DFT results

Crystal, Symmetry, Functional, Remark, Largest atomic moment [μB], Magnetisation [T], Size of the spin polarisation at Fermi level [%], Lead of parallel spins over the best other order [meV per magnetic atom]
monoclinic NaMn2O4, "C2/m, No. 12", r2SCAN+U, the magnetic order is undecided, 3.10, 1.08, 100, 1